Simulation summary

[one-shot HSE06 on r²SCAN+rVV10 orbitals and geometries] slab model of the monoclinic Hf0.5Zr0.5O2 (001) surface (P21/c, free-standing, 6 cation layers), Hf and Zr in alternate planes, 2×1 cell, bare, doped with 2 N for O and 1 O vacancy per 53 Å² cell, dopants in the second cation layer at the face with the lower vacuum level before doping (remark: the same calculation in r2SCAN+rVV10 missed its lab check; the doped film is only metastable with the dopants in the middle): energy change on dopant segregation from the middle of the slab (negative if energetically preferred) = -0.028 eV per N
[r²SCAN+rVV10] otherwise H-covered Si(001)-2×1, reaction SiF4(g) → SiF3* + F* (dissociative adsorption) at neighbouring atoms of two dimers in one row (bare Si and bare Si), 2.36 nm² cell: ΔZPE‡ (transition state minus adsorbed state) = -0.03 eV, ZPE correction to the apparent activation barrier, measured from the separated reactants = -0.02 eV, zero-point energy correction to the adsorption energy before reaction = 0.01 eV, zero-point energy correction to the reaction energy from the separated reactants to the product = 0.02 eV
[PBE0-D3(BJ)//ωB97X-D3(BJ)] exchange reaction WH2(CH3)4(g) + SiH4(g) → WH3(CH3)3(g) + SiH3CH3(g) (remark: not checked against measurements; part of the path wasn't followed, so the barrier may be higher): singlet TS enthalpy relative to isolated reactants (T = 298 K) = 31.1 kJ/mol
[r²SCAN+rVV10 with HSE06 band edges] In3AlAs4 (space group P-43m, no. 215), K_Al, an ordered alloy (remark: spin-orbit coupling matters here, and is left out; may be too deep; a charge may not be stable): E(1+/0) - E_VBM = 0.10 eV, E_CBM - E(1+/0) = 0.93 eV
[DFT (r2SCAN)] Zn substituting for Cu at the (211) twin boundary in θ-CuAl2, substituting on the most compressed Cu site, one solute atom per 0.74 nm² (remark: not checked against measurements): ΔE_seg from a substitutional site in bulk CuAl2 (negative = attractive) = 0.03 eV
[PBE0-D3(BJ)//ωB97X-D3(BJ)] reactant complex of the gas-phase oxidative addition IrCp + HI → IrHCpI, triplet (remark: not checked against measurements; strong spin-orbit coupling is left out): enthalpy minus the summed enthalpies of the isolated reactants, all at 298 K = -131.9 kJ/mol
[DLPNO-CCSD(T)/CBS//B3LYP-D4 plus ωB97M-V/SMD solvation] the aqueous oxidation of the Si-Si bond of SiF3-SiH3 (a cluster model of silicon) by H2O2 with F⁻, 3 further explicit waters, etchant at 1 mol/L, its parts already together, multistep oxidation (remark: this method missed its lab check): relative Gibbs energy of the pre-reactive complex (25 °C, separated reactants as zero) = 28.4 kJ/mol, Gibbs free energy of the first intermediate (adduct) relative to the separated reactants at 25 °C = -28.0 kJ/mol, ΔG(separated reactants → adduct Int2) at 25 °C = 32.0 kJ/mol, Gibbs free energy of TS3 relative to separated reactants, Si-O formation with Si-Si and O-O cleavage and H transfer, at 25 °C = 40.0 kJ/mol, ΔG(separated reactants → product complex) at 25 °C = -580.0 kJ/mol
[r²SCAN+rVV10//rev-vdW-DF2] the reaction TiI4* → TiI3* + I* on Al-terminated Al3Ti(110) precovered with 5.7 C2H5 per nm², 1.4 nm² cell (remark: the same calculation in rev-vdW-DF2 missed its lab check on clean surfaces' barriers; the saddle has no imaginary mode on a rigid slab; the program warned about an electronic state; the layer rearranges into a higher form than its reference, and a lower one may exist): intrinsic activation energy of the surface step, from the adsorbed reactant = 0.75 eV, E_TS relative to the gas-phase reactant = 0.25 eV
[PBEsol on r²SCAN+rVV10 geometries] Sb-doped rutile TiO2 (4 Sb on Ti sites and 1 Ti vacancy per 16 formula units), lowest arrangement found, stress-free, space group C2/m, the ideal rutile cell's axes a ≤ b (remark: this method missed its lab check; the rutile cell can't hold a distortion that may lower it): ion-clamped dielectric constant in the a direction = 5.77, optical dielectric constant along the b axis = 5.83, optical permittivity ε_∞ along c = 6.87
[hybrid DFT (HSE06)] zinc(II) selenide, As_Se, charge -1: As–Zn interatomic distance (4 closest Zn neighbours) = 2.37 Å, As–Zn stretching force constant for the 4 nearest Zn neighbors = 6.9 eV/Å²
[binary-encounter-Bethe (BEB) theory on G0W0 levels//ωB97X-D3(BJ)] gaseous MoO(OH)2, name: dihydroxooxomolybdenum (remark: not checked against measurements; a ground state's spin is unsure): ⟨σ_ion v⟩ for Maxwellian electrons at kT_e = 2 eV = 2.8e-16 m³/s, ⟨σ_ion v⟩ for Maxwellian electrons at kT_e = 3 eV = 2.2e-15 m³/s, ⟨σ_ion v⟩ for Maxwellian electrons at kT_e = 5 eV = 1.4e-14 m³/s, ⟨σ_ion v⟩ for Maxwellian electrons at kT_e = 10 eV = 7.1e-14 m³/s
[r²SCAN on PBEsol geometries] cobalt monosilicide (space group P213, no. 198), N atoms randomly occupying interstitial sites, 3.1 per 100 lattice sites, begun with parallel moments (remark: this functional tends to overestimate metals' moments): DOS at E_F = 0.21 states/(eV atom)
[HSE06-D3(BJ)//r²SCAN+rVV10] (-111) surface of monoclinic ZrO2, hydroxylated with 4.5 bridging OH per nm², reaction O-H* + Zr(MeCp)2Me(OMe) → O-Zr(MeCp)2(OMe)* + CH4 (first ligand exchange), 1.33 nm² cell: calculated gap between the highest occupied and lowest unoccupied levels of the unreacted thin slab (surface states included) = 5.54 eV, highest occupied orbital energy E_HOMO of the unreacted slab (vacuum level at zero) = -7.23 eV, pre-reaction slab LUMO (vs. vacuum) = -1.69 eV, calculated band gap of the thin slab at the transition state (surface states included) = 4.54 eV, calculated post-reaction bandgap of the thin slab with surface states included and any volatile product desorbed = 4.35 eV, highest occupied level of the slab relative to the vacuum level after the reaction and removal of any gaseous product = -5.63 eV
[r²SCAN+rVV10] a-InGaZnO4 surface at a coverage of 6.9 OH/nm², gain peak (mostly the O-H stretch of weakly hydrogen-bonded OH bonded to two Zn) in the infrared difference spectrum (after less before, reacting groups only, field normal to the surface, 20 cm-1 line width) of the step O-H* + O-MoO2Cl* → (O)2MoO2* + HCl (earlier: MoO2Cl2 binds at O-H and loses Cl as HCl), 1.2 nm² cell (remark: such values missed their lab check in r2SCAN+rVV10; one small patch, and a learned potential made the glass; the product may have lower forms): harmonic vibrational frequency = 3777 cm^-1
[HSE06-D3(BJ)//r²SCAN+rVV10] fivefold-coordinated site on ScF3(100), reaction Sc* + en(g) → Sc(en)* (en = ethylenediamine) at a top Sc atom (originally bonded to 5 F), 1.62 nm² cell (remark: not checked against measurements; includes a rearrangement of the surface): reaction energy of the ligand's uptake = -2.45 eV
[HSE06 on r²SCAN+rVV10 geometries] wurtzite-type AlN containing 4.17 at.% substitutional phosphorus on an anion basis, stress-free, Al48P2N46 cell, lowest unconstrained path found for polarization reversal in 48 formula units (remark: not checked against measurements): ΔE_sw (switching barrier) = 91.0 meV per formula unit
[collision-limit rate theory on ωB97M-V//ωB97X-D3(BJ)] reaction of Rh(OH)Cl2 with H2O to form Rh(OH)2Cl and HCl in the gas phase (remark: this method missed its lab check on rates; no saddle was found, and the real rate may be far lower; a ground state's spin is unsure): base-10 logarithm of an upper bound on the probability of reaction per collision (100 °C, high-pressure limit) = -6.3, base-10 logarithm of an upper bound on the probability of reaction per collision (200 °C, high-pressure limit) = -5.1, base-10 logarithm of an upper bound on the probability of reaction per collision (300 °C, high-pressure limit) = -4.3, base-10 logarithm of an upper bound on the probability of reaction per collision (400 °C, high-pressure limit) = -3.7
[r²SCAN-D4/SMD//B3LYP-D4] reaction of H3O⁺(aq) with the SiO2 model cluster SiF3-OSi(OH)3 that hydrolyzes the Si–O bond, 4 further explicit waters, etchant at 1 mol/L, associative path (remark: this method missed its lab check; the change with temperature is unreliable; probably too high, as the hydronium must stay beside the bond): log10 of the per-bond transition state theory rate in s⁻¹ at 80 °C in 1 M etchant = 4.4, log10 of the per-bond transition state theory rate in s⁻¹ at 160 °C in 1 M etchant = 3.9
[DFT (r2SCAN)] cadmium(II) telluride (space group F-43m, no. 216), in tension along [221], other stresses relaxed: length of the most stretched Cd–Te bond at 12.5% tensile strain = 2.982 Å, length of the most stretched Cd–Te bond at 15% tensile strain = 3.022 Å, length of the most stretched Cd–Te bond at 17.5% tensile strain = 3.064 Å, length of the most stretched Cd–Te bond at 20% tensile strain = 3.097 Å, length of the most stretched Cd–Te bond at 22.5% tensile strain = 3.142 Å, length of the most stretched Cd–Te bond at 25% tensile strain = 3.184 Å
[r²SCAN with HSE06 band edges] lead zirconium oxide (space group Pbam, no. 55), Zn_Pb, on the 4g site with 4 O neighbours at a mean 2.50 Å (remark: may be too deep; the host's gap is unsure): E(0/2-) - E_VBM = 3.24 eV, E_CBM - E(0/2-) = 0.62 eV
[DD-RSH-CAM] ScAl7N8 (space group Cm, no. 8), vanadium substituting for Sc, an ordered alloy (remark: this method missed its lab check on levels): 0–0 transition energy for electron capture starting from charge state +1 = 3.38 eV, Franck–Condon shift for electron capture at charge +1 = 0.91 eV, avg. phonon energy (e⁻ capture at q = +1) = 97 meV, lower limit of the Huang-Rhys parameter for electron capture at q = +1 = 9.3, classical barrier height E_b for radiationless electron capture at defect charge +1 = 1.69 eV, vertical emission energy for radiative electron capture by the +1 state = 2.48 eV
[DFT (r2SCAN)] quartz-type germanium oxide, P_Ge-Hf_Ge complex, charge +1, C1 symmetry: mean separation of the defect's phosphorus atom from 4 neighbouring oxygen atoms = 1.538 Å, total magnetic moment (spin contribution) = 0 Bohr magnetons
[PBE0-D4//rev-vdW-DF2] sublimation 1/2 Pb2(hmds)2(OiPr)2(s) → PbC9H25NOSi2(g), molecular crystal, space group P-1, 1 formula unit per primitive cell (remark: the same calculation in rev-vdW-DF2 missed its lab check on differences between like compounds): sublimation energy at 0 K without ZPE = 156.6 kJ/mol, ΔH_sub(298 K) = 153.1 kJ/mol
[DD-RSH-CAM] Mg3CdTe4 (space group P-43m, no. 215), Ta_Cd, an ordered alloy: zero-phonon transition energy for hole capture by the q = 0 defect = 2.41 eV, Franck–Condon shift for hole capture at charge 0 = 0.26 eV, average vibrational quantum for hole capture by a center of charge 0 = 27 meV, lower bound to the Huang-Rhys S factor for hole capture at a centre in charge state 0 = 9.6, ΔE_b (classical, nonradiative hole capture, q = 0) = 4.51 eV, luminescence band maximum for radiative capture of a hole by the defect with charge 0 = 2.15 eV
[optB88-vdW on rev-vdW-DF2 geometries] clean tantalum (110) surface, ordered monolayer of the thiol C12H10S (R-SH → RS* + ½ H2, R = biphenyl-4-yl) (remark: not checked against measurements; a small difference, which magnifies errors; at one density or more, a packing with broken molecules is lower, so the layer may not last): grafting energy per additional molecule between grafting densities of 3.72 and 4.35 nm⁻² (negative = favourable) = -3.6 eV
[ωB97X-D3(BJ)] the gas-phase reaction Hf(CH3O)3Cp + Si(NH2)4 → Hf(CH3O)3(NH2) + Si(NH2)3(cyclo[CHCHCHCHCH]), second reactant: a molecular model of an amino group; surface modeled: silicon nitride: change in entropy from reactants to products at 298 K and 1 bar = 58.9 J/(mol K)
[RPBE at r²SCAN's lattice] magnesia, F_O-B_Mg complex, charge +2, Cs symmetry, local vibrational mode: the highest of 4 (remark: its lab check passed, but had no case like this): harmonic frequency = 1145 cm^-1
[HSE06 on r²SCAN geometries] amorphous In-Ga-Zn oxide (In:Ga:Zn = 3:2:1), In atom (bonded to 7 O; to 6 O without the defect; 1.92 Å from the defect) at an O vacancy with one H 6.8 Å away (charge +1; as H on metal; the missing O was bonded to 2 In, 1 Ga and 1 Zn; the metals nearest to the vacant site are Zn at 1.9 Å, In at 1.9 Å, Ga at 2.3 Å, In at 2.5 Å and In at 3.4 Å) (remark: such values missed their lab check, which had only other elements; a learned potential made the glass; includes a lasting rearrangement of the glass): C_Q(¹¹⁵In) = 108 MHz
[a mean-field microkinetic model on optB88-vdW//rev-vdW-DF2 (worse than guessing on published processes)] thermal ALD of TiSi2 on Si-terminated C49-TiSi2(021) (axes a < c < b) from Ti(N(CH3)2)2Cl2, then SiHCl3, then H2, doses: 10 Pa for 2 s then 100 Pa for 10 s then 100 Pa for 10 s, with 5 s purges (remark: this model missed its lab check; growth from the precursor alone may be false; the model has no sink for the precursor's carbon, so any that stays limits growth; some by-products' volatility is assumed; no growth of TiSi2, with solid Si3N4 favoured; that may be false, as this functional puts deposition too far uphill; the precursor alone deposits more if its residues can form a compound): net areal density of Si atoms added per cycle at 300 °C = 0.0056 atoms/nm², net areal density of Ti atoms added per cycle at 300 °C = 0.00 atoms/nm²
[r²SCAN+rVV10] hydroxylated, reconstructed tetragonal SrTiO3(001) with a SrO termination, twofold Sr-bridging OH and lattice OH, after adsorbing 6.6 HCl per nm², 1.21 nm² cell (remark: a rebuilt layer, which a real surface needn't reach; from a provisional projection): mean ICOHP of the intact back bonds to Sr, Ti before the modification (surface O bonded to 1 H of the added atoms) = -3.05 eV, mean ICOHP of the intact back bonds to Sr, Ti after the modification (surface O bonded to 1 H of the added atoms) = -1.92 eV
[DD-PBE0 on HSE06 geometries] β-gallia (space group C2/m, no. 12), Sr_Ga, charge +1, spin 1, on the Ga site with 6 O at a mean 2.00 Å, about Cs symmetry, nucleus: O with 2 Ga at 1.89 to 2.07 Å and 1 Sr at 2.39 Å, with the most spin, mean of 2 alike (remark: a lower, rearranged state exists): ¹⁷O A_iso = -45.4 MHz, anisotropic ¹⁷O hyperfine coupling constant b (A∥ = a + 2b) = -49.0 MHz, C_Q(¹⁷O) = -10.1 MHz, spin density integrated over the atom's Voronoi cell = 0.637 electrons
[PBEsol on r²SCAN geometries] tungsten silicide (space group I4/mmm, no. 139), Bi_Si, rich limits set by the pure elements or spontaneous vacancies, ignoring other compounds (remark: not checked against measurements; may not be converged with the cell's size): dissolution energy of Bi from bulk Bi (W-rich) = 3.81 eV, dissolution energy of Bi from bulk Bi (Si-rich) = 4.48 eV